Crystal, Space group, Case, Functional, Conduction band minimum below the vacuum level [eV]
akimotoite (magnesium metasilicate), "R-3, #148", "(0001) facet, outermost layer Mg, subsurface 3 O, from the bulk band edges", HSE, -2.15
(001)-oriented β-BaV2(P2O7)2 surface, -, "outermost layer O, subsurface PO, from the bulk band edges", r²SCAN+U, 6.28
RbCd(CO3)F, P-6m2, "(0001) surface, ending in half a plane of RbF over CdCO3, from the bulk band edges", r²SCAN, 2.51
(001)-oriented Cu2CoSiO5 surface, "C2/m, #12", "outermost layer O, subsurface 2 Cu, from the bulk band edges", r²SCAN+U, 4.59